With rev-vdW-DF2, we obtain for P substituting for S (site 2 of 4) in Y5S7 in C2/m (1 in 21) a density of states N(E) averaged over approximately E_F ± 0.4 eV of 0.133 states/eV per atom.
Calculations on a neutral vacant Al site (next to 3 As and 3 P) in Al6GaP3As4 in P-1, triclinic (periodic cell with 28 atoms) with HSE06 yield a density of states N(E) averaged over approximately E_F ± 0.4 eV of 0.348 states/eV per atom.
Calculations on a Bi substitutional on Se (next to 3 Li, 2 Mn and 1 Sc) in MnScLi2Se4 in P2/m, monoclinic (on 1 of 16 sublattice sites) with PBEsol yield a density of states N(E) averaged over approximately E_F ± 0.4 eV of 0.241 states/eV per atom, a spin polarization near E_F of 54.99 %, a net spin magnetic moment per cell of 15.05 μ_B and a largest atomic spin magnetic moment of 3.967 μ_B.
With HSE06, we obtain for a Sb substitutional on Te (next to 5 Pb and 1 Sn) in HgSn2Pb3Te6 in Pm, monoclinic (on 1 of 12 sublattice sites) (remark: doubtful: the cells may differ in a second way, such as a distortion that only some of them made, so their differences needn't come from the stated change) a density of states N(E) averaged over approximately E_F ± 0.4 eV of 0.272 states/eV per atom.
With PBEsol, we obtain for Fe4TaHf3 in P4/mmm, tetragonal a density of states N(E) averaged over approximately E_F ± 0.4 eV of 0.678 states/eV per atom, a spin polarization near E_F of 34.73 % and a largest atomic spin magnetic moment of 0.623 μ_B.
Calculations on a neutral S vacancy (site 1 of 3) in Pt4S3Te5 in P3m1 (36-atom cell) with r²SCAN+D3(BJ) yield a density of states N(E) averaged over approximately E_F ± 0.4 eV of 0.366 states/eV per atom.
Calculations on a neutral Mo antisite on the Al site in Al2MoTi3 in P-3m1, trigonal (periodic cell with 54 atoms) with PBEsol yield a density of states N(E) averaged over approximately E_F ± 0.4 eV of 0.596 states/eV per atom.
Calculations on a Pt substitutional on Nb in 2H-niobium(IV) selenide in P63/mmc, hexagonal (on 1 of 8 sublattice sites) with HSE06+D3(BJ) (remark: doubtful: the average over energy may be far from the value at the Fermi level itself, and can even change the other way) yield a density of states N(E) averaged over approximately E_F ± 0.4 eV of 0.360 states/eV per atom.
Calculations on La4Si2Sb in I-42d, tetragonal with HSE06 yield a density of states N(E) averaged over approximately E_F ± 0.4 eV of 0.603 states/eV per atom.
Calculations on Sn3ZrS7Te in P3m1, trigonal with r²SCAN-L yield a density of states N(E) averaged over approximately E_F ± 0.4 eV of 0.190 states/eV per atom.
Calculations on a neutral vacant Ta site in MoTaS4 in P1, triclinic (periodic cell with 36 atoms) with r²SCAN+D3(BJ) yield a density of states N(E) averaged over approximately E_F ± 0.4 eV of 0.473 states/eV per atom.
Calculations on Co2Hf5Sb in Fmmm, orthorhombic with vdW-DF2 yield a density of states N(E) averaged over approximately E_F ± 0.4 eV of 1.065 states/eV per atom.